Computed values

## CsRbNa₂S₂ [P4mm]
WC results
hole eff. mass (directional harmonic avg.): 1.237 m₀
arithmetic mean of the Voigt and Reuss shear moduli: 12.23 GPa
aggregate Young's modulus Y (VRH): 31.34 GPa
elastic modulus C11: 44.92 GPa
elastic modulus C12: 8.60 GPa

## MoCr₅ [C2/m]
PBEsol results
compression modulus: 277 GPa

## Ti3Sn [Pm-3m]
HSE06 results
DOS near EF (about ±0.2 eV): 0.838 states/eV per atom
mean Fermi speed: 2.222 10⁵ m/s

## NaMgSb [F4̄3m]
r²SCAN results
remark: doubtful
electron band mass: 0.12 m₀

## Sc2In2AlN5 [R-3m]
revTPSS results
electron band mass: 0.44 m₀

## Mg₃CuO₄ [Pm3̄m]
LDA results
DOS near EF (about ±0.4 eV): 0.163 states/eV per atom
ω_max(Γ) of the simulation cell: 563.4 cm^-1

## Ti₄BN₃ [Pm3̄m]
r2SCAN+SOC results
volume: 9.9 Å³/atom

## Cu₂GeO₃ [Cc]
MACE-MPA-0+D3(BJ) (machine-learned potential) results
lowest optical phonon frequency at Γ (imaginary shown as negative): 57.69 cm^-1